r2SCAN+D3(BJ) gives CdAgCuGeS$_{2}$Te$_{2}$ (space group P1, #1) (remark: doubtful: it includes the strain energy of another functional's geometry) a ΔE$_{mix}$ vs. C2 Cu$_{2}$CdGeS$_{2}$Te$_{2}$ and C2 Ag$_{2}$CdGeS$_{2}$Te$_{2}$ of 0.408 meV per atom.